{"formula": "Ca2HgF6", "sg": "Immm", "case": "-2.4% biaxial strain in the (001) plane", "xc": "r2SCAN meta-GGA", "static dielectric constant": 7.8}
{"formula": "BeCd2Zn2Te5", "sg": "Imm2, No. 44", "xc": "r2SCAN meta-GGA", "static dielectric constant": 10.4}
{"formula": "Lu2ZnTiO6", "sg": "R-3, No. 148", "case": "fixed La2ZnTiO6 cell", "xc": "r2SCAN meta-GGA", "static dielectric constant": 43.4}
{"formula": "Be2CuInS4", "sg": "I-42m, No. 121", "case": "fixed Be2CuGaS4 cell", "xc": "DFT (PBEsol)", "static dielectric constant": 9.4}
{"formula": "SrH2PbO2BrCl", "sg": "Cm", "xc": "DFT (PBEsol)", "static dielectric constant": 13.9}
{"formula": "SrPo", "sg": "Fm-3m", "xc": "DFT (PBEsol)", "static dielectric constant": 12.6}
{"formula": "BiSbIn2O6", "sg": "Pmn2_1, No. 31", "xc": "r2SCAN meta-GGA", "static dielectric constant": 28.0}
{"formula": "cubic spinel zinc indate", "xc": "r²SCAN+D4", "static dielectric constant": 10.4}
{"formula": "CsRbLi3I5", "sg": "Cm, No. 8", "xc": "DFT (PBEsol)", "static dielectric constant": 8.7}
{"formula": "elpasolite cesium sodium indium chloride", "xc": "r2SCAN meta-GGA", "static dielectric constant": 7.2}
{"formula": "SnPbCl4", "sg": "P-1, No. 2", "xc": "DFT (PBEsol)", "static dielectric constant": 25.4}
{"formula": "rhombohedral lanthanum gallium oxide", "case": "biaxially strained by +2.4% in the (0001) plane", "xc": "DFT (PBEsol)", "static dielectric constant": 37.1, "measured": "unstrained LaGaO3 (orthorhombic, Pnma): static permittivity = 25 (at 1 MHz)"}
{"formula": "Pb2Sb2O4BrCl", "sg": "Amm2, No. 38", "case": "+0.8% uniaxial strain parallel to [001]", "xc": "DFT (PBEsol)", "static dielectric constant": 27.5}
{"formula": "wurtzite ZnSe", "sg": "P63mc", "case": "+1% uniaxial strain along [11-20], other dimensions held", "xc": "r2SCAN meta-GGA", "static dielectric constant": 9.4, "measured": "unstrained ZnSe (F-43m): static permittivity = 8.8"}
{"formula": "In2Al3PAs4", "sg": "I-4m2, No. 119", "case": "+2.4% [001]/[100] shear strain", "xc": "r2SCAN meta-GGA", "static dielectric constant": 11.7}
{"formula": "CdZn7Se2Te6", "sg": "Pmm2, No. 25", "case": "biaxially strained by -0.8% in the (010) plane", "xc": "r2SCAN meta-GGA", "static dielectric constant": 10.5}